formula	space group	case	functional	remark	result
F-terminated m-ZrO2(-111) (18.0 F nm⁻²)	-	reaction Zr* + F* + CH3SH(g) → Zr(SCH3)* + HF(g) at a top Zr atom (originally bonded to 6 F; already out on the surface, 6.4 Å from its lattice site), on a reconstructed surface, cell area 1.33 nm²	rev-vdW-DF2//r2SCAN+rVV10	not checked against measurements; the surface has many rebuilt forms, and lower ones may exist; the surface is metastable, as it has a lower form	reaction energy of the ligand's uptake 0.87 eV
alpha-Al2O3	R-3c	Hf-La pair (HfAl–LaAl), charge 0, spin 1/2, about C3 symmetry, nucleus: O with 3 Al at 1.80 to 1.94 Å and 1 La at 2.16 Å, 4.05 Å from the atom with the most spin, mean of 3 alike	HSE06	-	principal ¹⁷O hyperfine value (smallest in size) -2.15 MHz; principal ¹⁷O hyperfine value (middle in size) -2.18 MHz; principal ¹⁷O hyperfine value (largest in size) -4.40 MHz; core-polarization part of the isotropic ¹⁷O hyperfine coupling 0.25 MHz
a-InGaZnO4 (cooling rate 3 K/ps)	-	Zn atom (bonded to 4 O; 3.24 Å from the defect) at an O vacancy holding one H (charge -1; as H on metal; the missing O was bonded to 3 Ga; nearest metals Ga at 1.7 Å, Ga at 2.0 Å, Ga at 2.2 Å, Ga at 3.0 Å and Zn at 3.3 Å)	r2SCAN	such values missed their lab check; a learned potential made the glass; metals trap two of the electrons, and in HSE06 such forms are almost never as stable as charge +1	quadrupole coupling C_Q of ⁶⁷Zn 14.9 MHz; field-gradient asymmetry η 0.62
amorphous SrTiO3	-	reaction Ti-O + H2 → Ti-H + H-O of one molecule with one Ti-O bond, at one 1.98 Å bond picked for a low transition state, with the attacked Ti bonded to 5 O, and the leaving O to 3 Ti and 1 Sr at angles of 96°, 107° and 156° to the bond, at the transition state	r2SCAN+rVV10	a learned potential made the glass; other bonds change too; reducing the cations instead may be far more favourable; the attacked bond doesn't fully break	Bader charge of the attacked Ti 2.21 e; Bader charge of the leaving O -1.27 e; Bader charge of the molecule's attacking H -0.52 e; Bader charge of the transferred H 0.41 e
reaction 5 MoOCl4(g) + 26 SiH2I2(g) → Mo5Si3(s) + 5 SiCl4(g) + 13 SiI4(g) + 5 SiO(g) + 26 H2(g)	-	-	ωB97M(2) with measured sublimation enthalpies and rev-vdW-DF2's formation energy of the solid	the same calculation in ωB97M-V missed its lab check	reaction enthalpy at 298 K -14.93 eV
gaseous ethylene glycol	-	C atom (bonded to 2 H, O and C; one of 2 alike), single molecule in vacuum	CCSD(T) with a fixed core hole on r2SCAN+rVV10 geometries	-	core-level C 1s binding-energy shift (relative to C bonded to 4 H in gaseous CH4) 1.43 eV
O vacancy with added H and OH near the interface of SiO2 on the polar faces of 4H-SiC	-	0.9 Å into the amorphous SiO2 from interface 1, the Si face (0001) of 4H-SiC against SiO2	r2SCAN	one site in one model; a lower structure may be missing; not checked against measurements	binding energy (positive if bound) relative to a free H atom and a free OH radical (charge +2 before and after) 9.07 eV; binding energy (positive if bound) relative to a free H atom and a free OH radical (charge +1 before and after) 8.90 eV; binding energy (positive if bound) relative to a free H atom and a free OH radical (charge 0 before and after) 6.59 eV; binding energy (positive if bound) relative to a free H atom and a free OH radical (Fermi level at the VBM of 4H-SiC) 8.81 eV; binding energy (positive if bound) relative to a free H atom and a free OH radical (Fermi level at mid-gap of 4H-SiC) 7.03 eV; binding energy (positive if bound) relative to a free H atom and a free OH radical (Fermi level at the CBM of 4H-SiC) 6.59 eV
adsorbate-free In0.5Ga0.5As(110)	-	recoil ejection of In from the surface, recoil of an In lying 0.71 Å below the topmost atom (3 In-As bonds to the surface) at 50° to the outward normal, random open azimuth, 1.46 nm² supercell at 0 K	r2SCAN molecular dynamics	not checked against measurements; may be off, as the trajectory didn't conserve energy well	outward kinetic energy left to the In once it has escaped (estimated after a recoil of 9.646 eV) 0.04 eV
amorphous form of Ga2O3	-	Ga atom (bonded to 4 O; 3.27 Å from the defect) at an O vacancy holding one H (charge +1; as H on metal; the missing O was bonded to 3 Ga; nearest metals Ga at 1.8 Å, Ga at 2.1 Å, Ga at 2.4 Å, Ga at 3.2 Å and Ga at 3.5 Å)	HSE06 on r2SCAN geometries	such values missed their lab check; a learned potential made the glass; the sign means little, as η is near 1	quadrupole coupling C_Q of ⁷¹Ga -18.9 MHz
hafnon (HfSiO4)	-	In at an interstitial site (In_i), at the global minimum of its migration energy profile	r2SCAN	a rival form or path lies close; not checked against measurements	lowest principal value of the elastic dipole (positive if it expands the crystal) (charge +1, Fermi level at the valence band top) 14.7 eV; middle principal value of the elastic dipole (positive if it expands the crystal) (charge +1, Fermi level at the valence band top) 22.6 eV; highest principal value of the elastic dipole (positive if it expands the crystal) (charge +1, Fermi level at the valence band top) 39.8 eV
Ni	Fm-3m	free-standing 0.8 nm thick (111) film, thickness of 4 atomic planes	RPBE on rescaled PBEsol geometries	-	density of states at the Fermi level 1.67 states/(eV atom)
bixbyite In2O3	-	Cd replacing In (CdIn), charge 0, spin 1/2, on the In site with 6 O at a mean 2.19 Å, about C2 symmetry, nucleus: O with 1 Cd at 2.14 Å and 3 In at 2.19 to 2.24 Å, with the most spin, mean of 2 alike	HSE06	-	isotropic ¹⁷O hyperfine coupling a -29.7 MHz; axial ¹⁷O hyperfine coupling b (A∥ = a + 2b) -41.4 MHz; quadrupole coupling eQVzz/h of ¹⁷O -5.18 MHz; field-gradient asymmetry η 0.34; net spin on the atom (in its Voronoi cell) 0.251 electrons; net s spin on the atom (in its PAW sphere) 0.006 electrons
reaction Al(N(CH3)2)(dmap)* → Al(dmap)* + N(CH3)2* on Al-terminated NiAl(100)	-	dmap: 1-dimethylamino-2-propoxide	rev-vdW-DF2	-	Al-N distance in the transition state (breaking bond) 3.37 Å; magnitude of the transition state's imaginary frequency (rigid slab) 112 cm-1; zero-point correction to the forward barrier -0.07 eV
the reaction SiH3CH3* → SiH2CH3* + H* on Si-terminated Mo3Si(110) precovered with 3.7 PF3 per nm²	-	1.35 nm² cell	RPBE//rev-vdW-DF2	the layer rearranges into a higher form than its reference, and a lower one may exist; the saddle has no imaginary mode on a rigid slab	reverse activation barrier from the separately adsorbed products 0.12 eV
adsorbed MoOCl4 on Mo(321) with preadsorbed B at 16.2 atoms/nm²	-	surface cell area 1.11 nm²	rev-vdW-DF2	it may split as it lands; the search may have missed a lower arrangement of the layer	Mo-O bond length within the adsorbate 1.88 Å
alpha-cristobalite SiO2 (101) surface carrying 4.9 × 10¹⁴ NH2/cm²	-	band of the Si-N stretch of NH2 bonded to Si (3 modes per cell) at the reacting site before the step N-H* + Hf(NEtMe)4 → N-Hf(NEtMe)3* + HNEtMe, cell area 1.6 nm²	PBEsol	not checked against measurements; one of several forms of this termination	infrared intensity (per cell, field normal to the surface) 130 km/mol
tetragonal rutile SnO2	-	Ir replacing Sn (IrSn), charge +2, spin 1/2, about D2h symmetry, nucleus: O with 1 Ir at 1.95 Å and 2 Sn at 2.11 to 2.16 Å, 1.95 Å from the atom with the most spin, mean of 4 alike	HSE06	-	net p spin on the atom (in its PAW sphere) 0.090 electrons
perovskite SrTiO3 with 2 Sr replaced by Pb in a supercell of 8 formula units	-	single quasirandom supercell, fully relaxed at zero pressure, Pm phase, pseudocubic lattice parameters a ≤ b ≤ c	r2SCAN+rVV10	not checked against measurements	lattice constant a 3.894 Å; lattice constant b 3.910 Å; lattice constant c 3.929 Å; volume per formula unit 59.82 Å³; mean bond angle at the anions that join octahedra 172.3 degrees; largest deviation of a cell angle from 90° 0.1 degrees
short-circuited TiN(111)/Hf0.5Zr0.5O2(001)/TiN(111) capacitor with a polar Pca2_1 film and Ti-terminated electrodes	-	8 cation planes thick, ordered alloy, rock-salt TiN strained to fit the film, abrupt single-domain model, polarization counted from cubic fluorite, with La in place of all the outermost cations and 1/2 O removed for each outermost cation at its top interface, at the top electrode	PBEsol with a finer k-mesh on r2SCAN+rVV10 geometries	the same calculation in r2SCAN+rVV10 missed its lab check; sensitive to spin; includes any change in the interface's bonding	change in the electron barrier on polarization switching (pointing away from the electrode minus toward it) 0.75 eV
amorphous Ga-Zn-O with Ga:Zn = 2:1	-	O atom (bonded to 3 Ga and 1 Zn; 2.40 Å from the defect) at an O vacancy with one H 3.0 Å away (charge -1; as H on metal; the missing O was bonded to 2 Ga and 2 Zn; the metals nearest to the vacant site are Ga at 1.1 Å, Ga at 1.7 Å, Zn at 2.5 Å, Ga at 3.2 Å and Zn at 3.4 Å)	r2SCAN	such values missed their lab check; a learned potential made the glass; metals trap two of the electrons; includes a lasting rearrangement of the glass	quadrupole coupling C_Q of ¹⁷O 2.52 MHz; field-gradient asymmetry η 0.58
amorphous mixed oxide of indium, gallium and zinc in the atomic proportions 1:3:2	-	O atom (neighbours Ga at 1.93 Å (which has 5 O), Ga at 1.99 Å (5 O), Ga at 2.03 Å (4 O), In at 2.28 Å (5 O); 2.35 Å from the defect) at an O vacancy (charge 0; the missing O was bonded to 1 In and 2 Ga; nearest metals Ga at 1.6 Å, Ga at 1.8 Å, In at 2.5 Å, Ga at 3.0 Å and Zn at 3.2 Å)	r2SCAN with half a core hole	such values missed their lab check; a learned potential made the glass	shift of the onset of the O K-edge absorption (relative to the same atom without the defect) -0.80 eV; shift of the centroid of the O K-edge absorption (relative to the same atom without the defect) -0.63 eV
Mo interstitial in a-Ta3N5	-	averaged over the lowest-energy site in each cell	PBEsol on r2SCAN geometries	not checked against measurements; a learned potential made the glass; charge or spin leaves the guest in some cells; a charge between them is left out, as it didn't stay on the guest	transition level above valence band (+2/0) 1.08 eV
inverse spinel Zn2SnO4	P4122	Ti replacing Zn (TiZn), at the 4a Wyckoff position with 6 O nearest neighbours, average distance 2.13 Å	r2SCAN with HSE06 band edges + a polaron self-interaction correction	such peaks were too low in GaN; this method missed its lab check on levels	emission peak if radiative (hole capture at charge +1) 1.64 eV
reaction Ir(cod)(Cp)* → Ir(cyclo[CCHCHCHCH])(cod)* + H* on Ir(111) precovered with 5.6 CO per nm²	-	1.61 nm² cell, cod: 1,5-cyclooctadiene	rev-vdW-DF2	this method missed its lab check on clean surfaces' barriers; the barrier may be too low, as DFT didn't follow the whole path	activation barrier from the adsorbed reactant 0.00 eV; energy of the transition state less that on the clean surface, both relative to the gas 0.09 eV
a single Si adatom on W(211)	-	-	PBEsol	-	distance to the nearest W atom (at the easiest hop's saddle) 2.50 Å; height above the clean surface's outermost atom (at the easiest hop's saddle) 1.24 Å; Bader charge (at the easiest hop's saddle) -0.27 e; magnitude of its Hirshfeld spin moment (at the easiest hop's saddle) 0.00 μB
ZrN	Fm-3m	in shear on (110) along [1-10], other stresses relaxed	PBEsol	not checked against measurements; in r2SCAN an instability sets in before the peak	engineering shear strain at the peak stress 17.5 %
bare Si0.5Ge0.5(100) in the p(2×2) buckled-dimer reconstruction	-	etch step (*Ge)(*GeBr)(*Si)SiBr → (*Ge)(*Si)SiBr2 + *Ge (Br moving from its neighbour; once the site has reacted with 1 Br2), 1.22 nm² surface cell	HSE06-D3(BJ)//r2SCAN+rVV10	not checked against measurements; one random arrangement of the alloy; other bonds change too	reaction energy (to the product, at the best site found) 2.45 eV
H3O⁺-mediated In–N bond hydrolysis in In(OH)2(H2O)–NH2 (InN cluster model) in aqueous solution	-	hydrolytic pathway, 1 M etchant, 3 added explicit waters	ωB97M-V/C-PCM//B3LYP-D4	this method missed its lab check; includes the metal's uptake of water; the metal may hold too few waters	Gibbs energy of the reactant complex relative to the separated reactants (25 °C) -68.7 kJ/mol
amorphous Ga-Zn-O with Ga:Zn = 5:1	-	Ga atom (neighbours O at 1.85, 1.88 and 1.89 Å; H at 1.56 Å; nearest metal Ga at 2.92 Å; 1.56 Å from the defect) at interstitial H (charge -1; as H on metal; nearest metals Ga at 1.6 Å, Ga at 2.6 Å, Ga at 2.7 Å, Ga at 2.8 Å and Zn at 2.9 Å)	HSE06 ΔSCF on r2SCAN geometries	not checked against measurements; a learned potential made the glass; usually not the lowest form at this charge; without the cell's charged background, about 0.2 eV higher per unit of positive charge	core-level Ga 2p binding-energy shift (relative to its element's mean in the defect-free film) 0.16 eV
fluorinated monoclinic HfO2(001) with 7.6 × 10¹⁴ bridging F atoms/cm²	-	surface O atom (bonded to 2 Hf, and to Zn of the adsorbate; 0.3 Å below the adsorbate-free surface's top heavy atom) beside intact adsorbed ZnEt2, adsorption density 0.95 nm⁻²	PBEsol ΔSCF on r2SCAN+rVV10 geometries	its lab check passed, but had no case like this; one of several forms of this termination; the surface is metastable, as it has a lower form	core-level O 1s binding energy (from the vacuum level of the adsorbate-free surface, calibrated to one measured line) 536.02 eV; core-level O 1s binding-energy shift (relative to the substrate's own line) -0.50 eV
W-site Si in amorphous WN	-	mean value over the sites sampled	PBEsol on r2SCAN geometries	not checked against measurements; a learned potential made the glass; only 1 site gave a value; sites were chosen for an easy hop of the host's atom	binding energy to a neighbouring W vacancy (positive if they attract) -0.35 eV
adsorbate-free RuAl(110)	-	ordered monolayer of the phosphonic acid C10H6F17O3P (R-PO(OH)2 → RPO3H* + ½ H2, R = 1H,1H,2H,2H-perfluorodecyl), 2.28 molecules per square nanometre, with 2 in the computational cell	rev-vdW-DF2	this kind of calculation missed its lab check; r2SCAN+rVV10's magnetism here may be an artefact	monolayer thickness (from the uncoated surface's top atom to the molecules', not counting H) 11.5 Å